First-principles data

r2SCAN run on SrCoO6Br (P312), +1% [0001] uniaxial strain (remark: without LO-TO splitting) finished: highest zone-center phonon = 707 cm⁻¹
r2SCAN run on GaAlBP3 (P3m1) (remark: without LO-TO splitting) finished: highest zone-center phonon = 712 cm⁻¹